- rock-salt YS (Fm-3m): GGA-PBE calculated density 4.760 g/cm^3, average nearest-neighbor distance 2.763 angstrom, cell parameter a 5.527 angstrom, average of the 6 shortest interatomic distances from the Y site 2.763 angstrom [experimental value: density 4.92 g/cm³ (cubic), a = 5.493 Å (NaCl type, 298 K)]